First-principles data

Compound	Symmetry	System	Method	Work function [eV]
AuZr₈	I4/mmm	(001) surface plane, 4.2 Å thick film	HSEsol	3.7
SnPd₂Sc₂	P4/mbm	(100) surface plane, 15.0 Å thick film	r²SCAN	3.4